Computed values

trigonal Al₂Mg₂S₂Se₃ [No. 164] by HSE06+D3 -> volume 22.0 Å³/atom
cubic ZnInYLa [No. 216] by PBEsol+SOC -> volume 25.9 Å³/atom
monoclinic Bi₂SrO₄ [No. 12] by rVV10 -> volume 18.5 Å³/atom
cubic CoFeWSi [No. 216] by DFT (PBEsol) -> volume 11.9 Å³/atom